Calculations on a Zn atom (neighbours O at 1.87 and 1.95 Å; H at 1.96 Å; nearest metal Ga at 2.54 Å; 1.85 Å from the defect) at an O vacancy holding one H (charge 0; as H on metal; the missing O was bonded to 1 Ga and 2 Zn; nearest metals Zn at 1.9 Å, Ga at 1.9 Å, Zn at 2.2 Å, Ga at 2.8 Å and Zn at 2.9 Å) in InGaZnO4 in the amorphous phase with r2SCAN meta-GGA (remark: a learned potential made the glass; the structure isn't a minimum in HSE06; this form is never the stable one in HSE06) yield a s-like net spin within the atom's PAW radius of 0.068 electrons, a p-orbital spin population in the atom's PAW sphere of 0.069 electrons and a d contribution to the atomic spin moment inside the PAW sphere of 0.012 electrons.